DFT results

Compound & Symmetry & Theory & Density ρ [g/cm^3] & Energy relative to competing phases [meV per atom] & Cohesive energy [eV per atom] & DOS at EF [per eV per atom] \\
\hline
Mg2Rh3B2 & Cmmm & DFT (r2SCAN) & 7.29 & 195 & 4.96 & 0.47 \\